formula; space group; case; functional; remark; result
Li2BaCaP2; P-3m1; (11-20) surface, 8.8 Å film; r²SCAN+SOC; -; ionization potential 3.31 eV
Pd5Au4Bi; P4/mmm; (110) surface, 9.5 Å film; WC; doubtful: it includes the strain energy of another functional's geometry; surface energy per unit area 1.15 J/m2
La3Bi2Te; Immm; neutral Bi-on-Te antisite, 30-atom cell, from the pure elements; HSE06; doubtful: it includes the strain energy of another functional's geometry; formation energy 1.03 eV
RhAg3Zn4; P4/mmm; neutral Zn vacancy (next to 8 Ag and 6 Zn), 32-atom cell; r2SCAN; -; density of states within about 0.4 eV of the Fermi energy 0.258 states/eV per atom
NbSnS3Se; P3m1; N substituting for S (site 6 of 6), 1 in 18; HSE06+D3(BJ); -; ΔE_sub 1.42 eV
Zr2PdAu3; P4mm; neutral Pd-on-Au antisite (next to 5 Au and 5 Zr), 24-atom cell; r²SCAN-L; -; density of states within about 0.4 eV of the Fermi energy 0.439 states/eV per atom
tetragonal Ru2Al3; I4/mmm; -; BLYP; -; density of states within about 0.2 eV of the Fermi energy 0.276 states/eV per atom
monoclinic Ti3NbC2N2; Pm; neutral point defect V_Ti (site 2 of 4), 32-atom host supercell; OFR2; -; density of states within about 0.4 eV of the Fermi energy 0.301 states/eV per atom